Simulation summary

When In single atom on pristine 1T-phase HfSe2 monolayer, free-standing is calculated with HSE06+rVV10 on r²SCAN+rVV10 geometries (remark: not checked against measurements; may not be converged), the barrier to pass through the sheet from where it lands is 4.64 eV.
We ran r²SCAN+rVV10 on Mg/W co-substituted Pca2₁ Hf0.5Zr0.5O2 (Mg on 3.12% of cation sites, W on 3.12% of cation sites) (stress-free, one quasi-random Hf15Zr15MgWO64 cell) and found that its effective coordination number of Mg is 6.3, its mean bond length of Mg is 2.160 Å, its effective coordination number of Hf is 6.7, its mean bond length of Hf is 2.129 Å, its effective coordination number of Zr is 6.7 and its mean bond length of Zr is 2.141 Å.
We ran r²SCAN+rVV10 on HfO2, tetragonal, S.G. P42/nmc, 6.25% of cation sites occupied by Ce (clamped to the polar phase's (111) plane at +3% biaxial strain, in its own lowest orientation, one quasi-random Hf30Ce2O64 cell) (remark: this method missed its lab check; the tetragonal cell is distorted, and is tetragonal only on average) and found that its mean static permittivity (at fixed strain) is 24.4, its static permittivity normal to the film (at fixed strain, with its fourfold axis at about 55° to the film's normal) is 22.8, its lowest principal static permittivity (at fixed strain) is 19.2, its middle principal static permittivity (at fixed strain) is 26.5 and its highest principal static permittivity (at fixed strain) is 27.6.
When adsorbed SiHBr on Si-terminated tetragonal MoSi2(112) is calculated with optB88-vdW//rev-vdW-DF2 (remark: the same calculation in rev-vdW-DF2 missed its lab check), the formation energy (against SiH4(g), HBr(g) and H2(g)) is -1.51 eV.
When the process AsHCl2(g) + e⁻ → AsCl2(g) + H⁺(g) + 2e⁻ is calculated with CCSD(T)//ωB97X-D3(BJ) (remark: not checked against measurements), the thermochemical threshold energy at 0 K is 16.38 eV.
When the elementary step CH3C(CH2)N* → CH3CN* + CH2* on NiSi(111) with mixed Ni/Si termination is calculated with rev-vdW-DF2 (remark: not checked against measurements), the reaction energy (each species adsorbed separately) is 0.09 eV.
We ran r²SCAN ΔSCF on r²SCAN+rVV10 geometries on a Zr atom (in C11H24N3Zr, which has no bond to the surface; bonded to 3 N and 5 C) of reacted ZrCp(NMe2)3 (turned into C11H24N3Zr (with H from the slab, with no bond to the surface)) on Ru(0001), with a full layer of H in fcc hollows (coverage 0.99 per nm²) (remark: not checked against measurements; other products may be lower; a charge-transfer final state, so the main line may lie higher; less sure for a transition metal in a compound) and found that its core-level Zr 3d5/2 binding-energy shift (relative to Zr bonded to 3 N and 5 C in gaseous ZrCp(NMe2)3, after adding the adsorbate-free surface's work function) is 0.80 eV and its final-state (screening) part of the Zr 3d5/2 shift (relative to Zr bonded to 3 N and 5 C in gaseous ZrCp(NMe2)3, after adding the adsorbate-free surface's work function) is -2.02 eV.
When an N atom (bonded to 2 C and Hf, and to Hf of the surface) of intact adsorbed HfCp(NMe2)3 on a-HfO2 functionalized with OH at 6.7 groups/nm² (coverage 0.84 per nm²) is calculated with r²SCAN ΔSCF on r²SCAN+rVV10 geometries (remark: its lab check passed, but had no case like this; one small patch, and a learned potential made the glass; at best metastable, as a reacted form is lower; a bond of the surface opens), the core-level N 1s binding energy (from the vacuum level of the adsorbate-free surface, calibrated to one measured line) is 402.74 eV.
When a Sn-on-Al substitution in tetragonal Al2 Cu1 [#140] is calculated with r2SCAN meta-GGA, the magnetic moment of Sn is 0.0 μB, the relaxation volume is 8.8 Å³, the shortest Sn-Cu distance is 2.65 Å and the shortest Sn-Al distance is 2.75 Å.
When the HfF⁺ + NH2⁻ channel in the electron-impact ion-pair dissociation of gas-phase HfF(NH2) is calculated with ωB97M-V//ωB97X-D3(BJ) (remark: not checked against measurements; the spin-orbit correction may lower a closed shell slightly too much; spin-contaminated), the thermochemical threshold energy at 0 K is 10.86 eV.
We ran r²SCAN on r²SCAN+rVV10 geometries on a Hf atom (bonded to 4 I, and to 3 O of the surface) of intact adsorbed HfI4 on bare, unpassivated (0001) surface of the α polymorph of Al2O3 (coverage 0.73 per nm²) (remark: at best metastable, as a reacted form is lower) and found that its Bader charge of Hf (ground state) is 2.31 e, its Bader charge of Hf (with the core hole, counting its charge) is 2.15 e and its adsorbate's gain of Bader electrons with the core hole (which overstates the charge transfer) is 0.38.
When a Tc-on-Ga substitution in beta-Ga2O3 [#12] (on the Ga site with 4 O neighbours at a mean 1.84 Å, net spin 1 μB at charge +3 and 2 μB at charge +2, in a metastable form at charge +2) is calculated with HISS (remark: such values missed their lab check), the vertical emission energy if radiative (electron capture at charge +3) is 2.80 eV and the vertical photoionization energy (electron release from charge +2) is 5.25 eV.
We ran r2SCAN meta-GGA on the recoil ejection of SiF2 from the surface of F/Si(100) at a coverage of 10.2 nm⁻² (substrate initially bare with p(2×2) buckled dimers) (kick along the outward normal to the group SiF2 as a whole, which has 2 Si-Si bonds to the surface and whose Si lies 1.49 Å below the highest atom, 1.18 nm² cell at 0 K) (remark: on a coarse k-mesh that may miss the band edges) and found that its theoretical band gap of the slab (before the kick) is 1.54 eV.
When a Mo-on-Sn substitution in rutile SnO2 (charge +2, no free-carrier scattering, 1e20 defects/cm³, averaged over directions) is calculated with PBEsol (partly with r²SCAN force constants) + T-matrix and Boltzmann transport (remark: the same calculation in r2SCAN missed its lab check on dopants that give free carriers; the defect's scattering is probably a little low; the change in the bonds probably reaches beyond the atoms calculated), the lattice thermal conductivity at 300 K (with only the defect's force-constant change) is 27.3 W/(m K).
We ran HSE06 hybrid DFT on a Ru-on-Si substitution in zincblende Si0.5Ge0.5 (an ordered alloy, in its lowest form at each charge) (remark: the same atoms are lower as another defect; not checked against measurements) and found that its isotropic principal value of the elastic dipole (positive if it expands the crystal) (charge 0) is -0.6 eV.
We ran DFT-LDA on wurtzite Al0.75Sc0.25N with Zn on 2.08% of the cation sites and Zr on 2.08% of the cation sites (stress-free, one quasi-random Al34Sc12ZrZnN48 cell) and found that its longitudinal sound speed along c at open circuit is 8.87 km/s.
When the reaction MoCp(CO)2(NO)* → MoCp(CO)(NO)* + CO* on Mo(110) precovered with 11.4 H per nm² (1.75 nm² cell) is calculated with r²SCAN+rVV10//rev-vdW-DF2 (remark: the same calculation in rev-vdW-DF2 missed its lab check on clean surfaces' barriers; the barrier may be too high, as the path starts above the reactants' lowest state), the energy of the transition state relative to the gas-phase reactant is -4.77 eV and the energy of the transition state less that on the clean surface, both relative to the gas is 1.47 eV.
When (diisopropylamino)silane adsorbed on a full inhibitor layer of butanethiol (bound by BuSH → C4H9S* + ½ H2; 6.1 per nm²), less one molecule per cell, on bare Cu(111) slab (1.48 nm² cell) is calculated with transition-state theory on r²SCAN+rVV10 (remark: not checked against measurements; with estimated vibrations), the log10 of the rate constant of molecular desorption in s⁻¹ (150 °C) is 12.6.
When gaseous BOI (name: iodooxoboron) is calculated with ωB97M-V//ωB97X-D3(BJ), the I 5p share of the orbital emptied by vertical ionization is 85 %, the O 2p share of the orbital emptied by vertical ionization is 14 % and the root-mean-square radius of the orbital emptied by vertical ionization is 1.7 Å.
When the reaction O-H* + HfCl4 → O-HfCl3* + HCl at a full inhibitor layer of aniline (bound by aniline + OH* → C6H6N* + H2O; 2.7 per nm²) on amorphous TiO2 with 4.1 OH per 100 Å² of surface (1.46 nm² cell, gas at 10 Pa) is calculated with transition-state theory on r²SCAN+rVV10 (remark: not checked against measurements; one patch of a glass that a learned potential made; with estimated vibrations), the log10 of the prefactor of desorption of the gaseous product in s⁻¹ (250 °C) is 15.8.
We ran RPBE on the contact between the (110) face of body-centered cubic tungsten and the (0001) face of TaSi2 in the C40 structure (listed from the bottom up, matched at 11:4 surface cells, strained by up to 1.9%, each crystal's close-packed rows turned from the last one's by 11°) (remark: the same calculation in r2SCAN missed its lab check; an idealized interface) and found that its work of adhesion (between the lower W and the upper TaSi2) is 4.04 J/m².
When interstitial H in zincblende AlP (charge +1) is calculated with HSE06 hybrid DFT, the distance from H to P (the nearest P) is 1.42 Å, the distance from H to Al (the nearest Al) is 1.88 Å, the distance from H to Al (the 2nd nearest Al) is 2.89 Å, the distance from H to P (the 2nd to 3rd nearest P) is 3.06 Å and the distance from H to Al (the 3rd to 4th nearest Al) is 3.09 Å.
When an Ag-on-Ga substitution in Ga1 N1 (charge -2) is calculated with PBEsol (partly with r²SCAN force constants) + T-matrix (remark: not checked against measurements; the defect's scattering is probably a little low; a weak resonance can come from the cell's size), the resonant phonon-scattering frequency is 2.0 THz.
When gaseous NF2Br (name: bromodifluoroamine) is calculated with binary-encounter-Bethe (BEB) theory on Hartree-Fock orbitals with an ωB97M-V threshold (remark: not checked against measurements), the total electron-impact ionization cross section at 12 eV is 0.0553 Å², the total electron-impact ionization cross section at 15 eV is 0.643 Å², the total electron-impact ionization cross section at 20 eV is 1.79 Å², the total electron-impact ionization cross section at 30 eV is 3.86 Å², the total electron-impact ionization cross section at 50 eV is 5.97 Å² and the total electron-impact ionization cross section at 70 eV is 6.69 Å².
We ran r²SCAN-D4//ωB97X-D3(BJ) on the insertion ScCl3(g) + SiF2(g) → Sc(SiClF2)Cl2(g) (remark: the same calculation in ωB97M-V missed its lab check on transition metals' reaction enthalpies; the bond is only partly broken in the product) and found that its reaction enthalpy at 298 K is -89.3 kJ/mol.
We ran PBEsol on HSE06 geometries on the complex formed by a Ga monovacancy and a Hf-on-In substitution in monoclinic Ga1 In1 O4 Zn1 [#10] (Ga and Zn ordered in rows, charge -1, spin 1/2, on the In site with 6 O at a mean 2.19 Å, about C1 symmetry) and found that its net spin on all the Ga atoms is -0.01 electrons, its net spin on all the Hf atoms is 0.00 electrons, its net spin on all the In atoms is 0.00 electrons, its net spin on all the O atoms is 0.93 electrons and its net spin on all the Zn atoms is 0.07 electrons.
We ran optB88-vdW//rev-vdW-DF2 on the elementary step CF3C(O)O* + * → CF3CO* + O* on Rh(211) (remark: the same calculation in rev-vdW-DF2 missed its lab check) and found that its activation barrier from the adsorbed reactant is 1.28 eV.
When the reaction O-H* + benzaldehyde → O-(benzaldehyde·H)* on methyl-terminated amorphous SiO2 with residual OH (2.8 Si-CH3 and 1.4 OH per nm²), a model of SiOCH (1.45 nm² cell, gas at 10 Pa) is calculated with transition-state theory on rev-vdW-DF2//r²SCAN+rVV10 (remark: this method missed its lab check on sticking probabilities; a lower, reacted state exists; one patch of a glass that a learned potential made; the slab may have a lower form), the Arrhenius activation energy of the reaction from the adsorbed state (250 °C) is 1.46 eV, the log10 of the rate constant of the reaction from the adsorbed state in s⁻¹ (250 °C) is -1.9, the log10 of the reverse rate constant in s⁻¹ (250 °C) is 2.2 and the log10 of the forward rate per site in s⁻¹, ignoring the reverse reaction (250 °C) is -8.7.
When the reaction CH3CH2CHCH2* → CH3CH2CHCH* + H* on Si-terminated PtSi(011) (axes b < a < c) is calculated with optB88-vdW//rev-vdW-DF2 (remark: the same calculation in rev-vdW-DF2 missed its lab check), the activation barrier from the adsorbed reactant is 1.67 eV and the energy of the transition state relative to the gas-phase reactant is -0.16 eV.
When the gas-phase ion-pair formation e⁻ + SnH(OH)3 → Sn(OH)3⁺ + H⁻ + e⁻ is calculated with CCSD(T)//ωB97X-D3(BJ) (remark: not checked against measurements), the thermochemical threshold energy at 0 K is 10.40 eV.
When a Si atom (bonded to 1 H at 1.65 Å, 1 O at 1.72 Å and 3 Si at 2.39 to 2.43 Å; bonded to the added H; 2.1 Å into the Si from the interface) at interstitial H (charge -1; 3.1 Å into the Si from the interface) in a stack of SiO2 film on the Si(001) substrate in model 2 is calculated with r²SCAN ΔSCF on HSE06 geometries (remark: atoms' shifts narrowly missed their lab check; one small model of the interface; the frozen core made Si's shifts 12% too large in test molecules), the core-level Si 2p binding-energy shift (relative to the mean line inside the Si without the defect) is 0.29 eV.
When the etch step (*Ge)(*GeH)2GeF + HF(g) + H2O(g) → (*Ge)(*GeH)GeF2 + *GeH2 + H2O(g) (HF breaking the Ge-Ge chain bond, with H2O as the proton's relay) on H-terminated Ge(110) (one H per surface Ge atom) (1.36 nm² cell) is calculated with HSE06-D3(BJ)//r²SCAN+rVV10 (remark: its k-points omit Γ, so the gap may be too wide), the lowest unoccupied level of the slab (after the step, with any gaseous product gone, relative to vacuum) is -3.04 eV.